DFT results

Crystal, Space group, System, Theory, Remark, Result
initially bare β-Si3N4(10-10) surface at an adsorbed Cl coverage of 4.5 nm⁻², -, 1.32 nm² surface cell, HSE06//r²SCAN+rVV10, "a rebuilt layer, which a real surface needn't reach", valence band maximum of the slab's upper half relative to vacuum -7.28 eV; conduction band minimum of the slab's upper half relative to vacuum -3.18 eV
non-defect Si–Si bond near the interface of Si(001) covered by Si4O5N2, -, "1.0 Å into the Si from interface 1, total charge 0, reaction: Si-Si + H2 → Si-H + H-Si", RPBE, one path at one site in one model; not checked against measurements, forward activation energy 2.21 eV; reverse barrier 1.55 eV; total-energy change from initial to final state 0.66 eV
the gas-phase reaction AlH2(NEtMe) → AlH2(NHMe) + C2H4, -, -, transition-state theory on r²SCAN-D4//PBE0-D3(BJ), not checked against measurements, log10(k∞/s⁻¹) at 200 °C -19.9; log10(k∞/s⁻¹) at 300 °C -14.1; log10(k∞/s⁻¹) at 400 °C -9.9
"Hf0.5Zr0.5O2 with the monoclinic P21/c structure, Gd acceptors on 6.25% of the cation sublattice, O-site vacancies (1.56%) providing charge compensation", -, "epitaxially strained to the (111) plane of the polar phase at +2% biaxial strain, in its own lowest-energy orientation, single Hf15Zr15Gd2O63 SQS", HSE06 on r²SCAN+rVV10 geometries, not checked against measurements; 4f levels left out, "shift of the highest occupied level from its position in the polar Pca2_1 film, using anion alignment -0.12 eV; conduction band edge relative to that of the polar Pca21 film, with levels aligned at the anions 0.21 eV"
Ga-Sb hydrolysis step in acidic wet etching of GaSb (modeled by the Ga(OH)2(H2O)-SbH2 cluster) with aqueous H3O⁺, -, "extra explicit H2O: 3, etchant: 1 mol/L, reaction type: hydrolysis", PBE0-D3(BJ)/SMD//B3LYP-D4, "this method missed its lab check; the metal has fewer neighbors than in many solids, so may react far more easily than its film; the metal may hold too few waters; ωB97M-V's barriers on metals are below measured ones", "effective activation Gibbs energy at 25 °C (maximum rise above the lowest preceding minimum, reactants included) 88.0 kJ mol⁻¹; log10 of the pseudo-first-order Eyring rate constant per bond in s⁻¹ at 25 °C and 1 mol/L etchant -2.6"
"Si(100)-(2×1), with one H on each dimer atom", -, "reaction SiH3(NSi2H6) → SiH3* + NSi2H6* (opening one of the surface's Si-Si bonds), 1.18 nm² cell", ωB97M-V//r²SCAN+rVV10, r2SCAN+rVV10 missed its lab check on barriers, activation barrier relative to the adsorbed state 1.89 eV; transition-state energy referenced to the reactants at infinite separation 1.30 eV
dissociation of an isolated SnF2Br molecule into SnFBr and F⁻ upon capture of a free electron, -, -, B2GP-PLYP-D3(BJ)//ωB97X-D3(BJ), not checked against measurements, minimum energy thermochemically required for the reaction at 0 K -0.63 eV
Ni2Al3, P-3m1, interstitial Cu, r²SCAN + defect scattering theory, not checked against measurements, "direction-averaged residual resistivity per atomic percent in the dilute limit 3.32 μΩ cm per at.%; specific residual resistivity along the a axis (dilute limit) 2.93 μΩ cm per at.%; out-of-plane (c-axis) residual resistivity per at.%, dilute limit 4.10 μΩ cm per at.%"
the aqueous equilibrium C6H7O7⁻ ⇌ C6H6O7²⁻ + H⁺, -, "ligand, in any protonation state: citrate", DLPNO-CCSD(T)/CBS//B3LYP-D4 plus ωB97M-V/SMD solvation with no outer waters and a literature proton hydration energy, the same calculation in ωB97M-V/SMD missed its lab check; the method's mean absolute error on like measurements is 3.2 log units, pK_a at 25 °C 5.7
bond scission of adsorbed CH3CCC(CH3)O that gives CH3CCCCH3* and O* on molybdenum (110), -, -, r²SCAN+rVV10//rev-vdW-DF2, the same calculation in rev-vdW-DF2 missed its lab check, transition-state energy relative to the adsorbed reactant 0.27 eV; E_TS − E(gas-phase reactant) -5.12 eV
non-crystalline HfO2 with 6.7 surface OH groups per square nanometer, -, "tetrakis(ethylmethylamido)hafnium adsorbed on a full inhibitor layer of butylphosphonic acid (bound by BuPO3H2 + OH* → PC4H10O3* + H2O; 3.3 per nm²), less one molecule per cell,, 1.19 nm² supercell", optB88-vdW//r²SCAN+rVV10, not checked against measurements; one patch of a glass that a learned potential made, E_ads of the molecule (negative = bound) -1.71 eV
α-cristobalite SiO2(101) with 4.9 single silanols per nm², -, "C atom (in C3H9O3Si; bonded to 3 H and Si; one of 2 alike) of the adsorbed product of the step O-SiMe3* + O3 → O-SiMe2(OOOMe)* (earlier: SiMe3(NMe2) binds at O-H and loses NMe2 as HNMe2), coverage 0.61 per nm²", r²SCAN ΔSCF on r²SCAN+rVV10 geometries, not checked against measurements; the product may have lower forms, "C 1s core-electron binding energy (CEBE) relative to that of C with 3 H and one Si as bonded neighbours in the free Me3SiNMe2 molecule 0.16 eV; C 1s BE shift (initial-state only, vs. C bound to 3 H and Si in TMSDMA gas) 0.79 eV; relaxation contribution to the C 1s XPS chemical shift (referenced to C with 3 H and one Si as bonded neighbors in TMSDMA vapor) -0.63 eV"
bare Ru(0001) slab, -, "Cl atom (bonded to 3 Ru of the surface) of the adsorbed product of the step WCl5 → WCl4* + Cl*, at a coverage of 0.99/nm²", r²SCAN on r²SCAN+rVV10 geometries, the product may have lower forms, "Bader atomic charge q(Cl) in the electronic ground state -0.46 e; Cl Bader charge (core-hole state, incl. hole charge) -0.02 e; core-hole-induced increase in the adsorbate's Bader electron count (overestimates CT) 0.64"
InP (F-43m) with S on 1.56% of the P sites (3.1×10²⁰ cm⁻³), -, "periodic array of neutral dopants, at the undoped r2SCAN+rVV10 lattice, no spin-orbit coupling", r²SCAN, the same calculation in HSE06 missed its lab check; the sampled k-points may miss some valleys, electron optical mass 0.262 m_e; bare plasma frequency ω_p 1.27 eV
a-Al2O3 with W(110) top and bottom electrodes, -, model's only O atom bonded to two Al in the amorphous Al2O3 in a stack, PBEsol on r²SCAN geometries, "atoms' shifts narrowly missed their lab check; one small model of the interface; the stack has a lower, rebuilt form; the shift's zero is unsure by a few tenths of an eV", initial-state O 1s binding-energy shift (relative to the mean line 3 to 5.5 Å from the metal in the amorphous Al2O3) -0.55 eV
gas-phase reaction TeBr2 + H2O → TeBr(OH) + HBr, -, -, ωB97M-V//PBE0-D3(BJ), not checked against measurements; the barrier from the reactants' complex may be much higher, "enthalpy of activation at 298 K (one step, relative to separated reactants) 70.3 kJ mol⁻¹; one-step free-energy barrier at T = 298 K and p = 1 bar, measured from the isolated reactants 114 kJ mol⁻¹; one-step free-energy barrier at T = 500 K and p = 1 bar, measured from the isolated reactants 145 kJ mol⁻¹; one-step free-energy barrier at T = 700 K and p = 1 bar, measured from the isolated reactants 175 kJ mol⁻¹"
cubic rhodium aluminide, "Pm-3m, #221", Al vacancy (VAl), RPBE + dilute-defect thermodynamics with r²SCAN vibrations, the same calculation in r2SCAN missed its lab check on diffusion in compounds, "log₁₀ of the thermal-equilibrium defect concentration per lattice site at 400 °C at exact stoichiometry -7.1; lg c_d at thermal equilibrium, 400 °C, +0.2 at.% Al off stoichiometry, c_d per lattice site -11.8; lg c_d at thermal equilibrium, 400 °C, +0.2 at.% Rh off stoichiometry, c_d per lattice site -2.4"
tetragonal zinc iodide, "I41/acd, #142", -, rev-vdW-DF2, not checked against measurements, "heat of formation at 298 K from solid zinc and I2 gas at 1 bar, with harmonic phonons -0.834 eV/atom"
bare W(110) slab, -, "N atom (in C6H17N3Si; bonded to 2 C and Si, and to W of the surface; N-C 1.47 to 1.48 Å, N-Si 1.85 Å, N-surface W 2.31 Å) of reacted SiH(NMe2)3 (split into C6H18N3Si (on W) and H (on W)), at a coverage of 0.88/nm²", r²SCAN ΔSCF on r²SCAN+rVV10 geometries, "its lab check passed, but had no case like this; other products may be lower", "N 1s binding energy (referenced to the Fermi level, calibrated to one measured line) 399.10 eV"
low-density amorphous InGaZnO4 (5.53 g/cm³), -, "O atom (bonded to 1 In, 1 Ga and 2 Zn; 3.21 Å from the defect) at an O vacancy holding two H (charge 0; as two H on metals; the missing O was bonded to 4 In; nearest metals In at 2.1 Å, In at 2.3 Å, In at 2.3 Å, In at 2.5 Å and Zn at 3.5 Å)", r²SCAN, such values missed their lab check; a learned potential made the glass; the structure isn't a minimum in HSE06, ¹⁷O quadrupole coupling constant (C_Q) -3.38 MHz; asymmetry parameter of the nuclear quadrupole interaction 0.54
rock salt AlN with Zn on 2.08% of the cation sites and O on 2.08% of the anion sites, -, "stress-free, one quasi-random Al47ZnN47O cell", r²SCAN, not checked against measurements, a-axis lattice constant 4.045 angstrom
the reaction CO2* → CO* + O* on Si-terminated PtSi(011) (axes b < a < c), -, -, RPBE//rev-vdW-DF2, not checked against measurements; the surface itself rearranges, ΔE of reaction with adsorbates at infinite separation 0.22 eV
non-crystalline HfSiO4, -, one Ne atom, r²SCAN+rVV10, "not checked against measurements; a learned potential made the glass; in some cells the top is approximate, as no saddle converged", "energy barrier for permeation from the gas phase to the highest saddle point on the most favourable path through the glass, median across 5 simulation cells 0.75 eV; activation energy for permeation with ZPE correction (peak of the most favourable route through the glass, measured from the free gas, median across 5 cells) 0.78 eV; energy barrier for diffusion along the easiest path through the glass (highest point minus lowest-energy site, median of 5 supercells) 0.90 eV; zero-point-corrected migration barrier (maximum along the most favorable pathway through the glass, referenced to the deepest site, median of 5 simulation cells) 0.91 eV"
rutile TiO2 with 2 Al_Ti and 2 H_i per 8-f.u. cell, -, "stress-free P1 phase, most stable arrangement tested, ideal rutile frame with a ≤ b, single-domain state at fixed strain and 0 K", LDA, the same calculation in r2SCAN+rVV10 missed its lab check; undoped rutile TiO2 comes out much too soft, "c-axis relative permittivity between −1 and +1 MV/cm 74.4; ΔP_c at 1 MV/cm (E ∥ c, stiffer sense) 6.40 μC/cm²; capacitive energy density on charging to 1 MV/cm along +c or −c, whichever is dielectrically stiffer 3.13 J/cm³; induced polarization P_ind at E = 1 MV/cm (along c, softer polarity) 6.59 μC/cm²; stored energy density at 1 MV/cm along c (softer field polarity) 3.26 J/cm³"